Computed values

We ran MACE-MPA-0 (machine-learned potential) on V2CoNi2Si4 (I4mm) and found that its single-crystal elastic constant C44 is 43.98 GPa, its isotropic Poisson ratio (VRH) is 0.374, its longitudinal wave speed c_L in a polycrystal is 6.101 km s⁻¹, its transverse elastic wave velocity in the polycrystal is 2.739 km s⁻¹ and its elastic Debye temperature θ_D is 384.7 K.